{"formula": "HfSn2SiO8", "sg": "Pmmm", "xc": "HSE06", "remark": "doubtful: a label or description may not fit the structure that was computed", "energy relative to the Immm ordering [meV per atom]": 65.16}
{"formula": "CaMg2CdTe3Se", "sg": "#42", "xc": "r2SCAN", "energy relative to the Immm ordering [meV per atom]": 20.39}
{"formula": "NaIn2Br3 (sodium indium bromide)", "sg": "#71", "case": "atomic ordering with Imm2 symmetry", "xc": "PBEsol", "energy relative to the Immm ordering [meV per atom]": 0.000}
{"formula": "SrCa2Te3", "sg": "C2/c", "xc": "HSE06", "energy relative to the Immm ordering [meV per atom]": -0.334}
{"formula": "Sn2GeSe3", "sg": "#15", "xc": "PBEsol", "energy relative to the Immm ordering [meV per atom]": 0.229}